Simulation summary

## orthorhombic Ag3Sn(1 0 0) surface, 7.2 Å thick layer
DFT-PBEsol results
remark: doubtful: the k-mesh, or the interpolation on it, may be too coarse
density of states within about 0.2 eV of the Fermi energy: 0.306 states/eV per atom

## monoclinic ordered Ge0.5Si2Sn0.5C2 [Cm], P_{Si} center (site 1 of 4), 1-in-12 replacement
optB86b-vdW results
remark: doubtful
density of states within about 0.4 eV of the Fermi energy: 0.135 states/eV per atom